{"formula": "orthorhombic Al5InSb6", "sg": "C222, #21", "case": "+3.6% uniaxial strain parallel to [100]", "xc": "PET-OMat-S (machine-learned potential)", "energy relative to the unstrained cell [meV/atom]": 6.013, "uniaxial stress, positive in tension [GPa]": 1.769}
{"formula": "hexagonal-diamond Ge", "sg": "P63/mmc, #194", "case": "(0001) in-plane biaxial strain of +1.5%", "xc": "PBEsol", "lowest optical phonon at the zone centre (negative if imaginary) [cm⁻¹]": 50.69}
{"formula": "monoclinic MoWCd2O8", "sg": "P2, #3", "case": "+2.4% uniaxial strain parallel to [001]", "xc": "PBE", "remark": "doubtful: the k-points may have missed a band edge, or a crossing of bands", "mean electron mass [electron masses]": 1.58}
{"formula": "LiScS2", "sg": "P3m1", "xc": "PBE", "volume [Å³ per atom]": 23}
{"formula": "pyrochlore Mn2In2O7", "case": "spin-polarized, FM", "xc": "PBEsol", "energy of formation [eV per atom]": -1.7}
{"formula": "RuO2", "sg": "Pa-3", "xc": "revPBE", "remark": "doubtful: it includes the strain energy of another functional's geometry", "energy of formation [eV per atom]": -0.7, "measured": "RuO2 (P42/mnm): formation enthalpy = -305 kJ/mol, or -1.054 eV/atom"}
{"formula": "rhombohedral SnZr2Hf2O10", "sg": "R-3m, #166", "xc": "r2SCAN", "remark": "doubtful: it includes the strain energy of another functional's geometry", "energy of formation [eV per atom]": -3.3}
{"formula": "rock-salt TiN", "sg": "Fm-3m", "xc": "PBEsol", "density of states within about 0.2 eV of the Fermi level [states/eV per atom]": 0.403, "mean Fermi velocity [10⁵ m/s]": 7.320}
{"formula": "monoclinic Al2ScYO6", "sg": "P21/c, #14", "xc": "r2SCAN", "mean electron mass [electron masses]": 0.58}
{"formula": "tetragonal ZnHgBa2O4", "sg": "P4/mmm, #123", "case": "under biaxial strain of +2% in the (001) plane, other dimensions fixed", "xc": "PBE+D3", "energy relative to the unstrained cell [meV/atom]": 7.957, "mean in-plane stress, positive in tension [GPa]": 3.198}
{"formula": "rhombohedral NaHF2", "sg": "R-3m, #166", "case": "-3.6% uniaxial strain parallel to [0001]", "xc": "optB86b-vdW", "remark": "without LO-TO splitting", "top optical phonon [cm⁻¹]": 1624, "measured": "unstrained NaHF2 (R-3m): highest zone-centre phonon = 1500 cm⁻¹ (A2u, HF2 asymmetric stretch, broad band, vibrational and neutron spectroscopy)"}
{"formula": "rhombohedral MnCdO2", "sg": "R-3m, #166", "case": "(0001) in-plane biaxial strain of +2.4%", "xc": "AM05", "largest spin moment on one atom [μB]": 4.147}
{"formula": "Sb2TaNbS8", "case": "sheet, -0.5% biaxial strain in its plane", "xc": "PBE", "energy relative to the unstrained cell [meV/atom]": 0.570, "mean in-plane stress, positive in tension [N/m]": -0.465}
{"formula": "cubic Co2Mo", "sg": "Fd-3m, #227", "xc": "PET-OMat-S (machine-learned potential)", "longitudinal speed of sound in a polycrystal [km/s]": 6.086, "transverse speed of sound in a polycrystal [km/s]": 3.557, "elastic Debye temperature [K]": 513.3}
{"formula": "MgZnGa4O8", "sg": "F-43m", "xc": "PBEsol", "calculated smallest direct gap [eV]": 2.939, "measured": "Zn0.5Mg0.5Ga2O4 (alloy, spinel, Fd-3m): optical gap = 4.75 eV (single crystal, optical absorption)"}
{"formula": "Rb2AgInCl6 double perovskite", "sg": "Fm-3m", "xc": "HSE06@PBE", "calculated band gap [eV]": 2.2}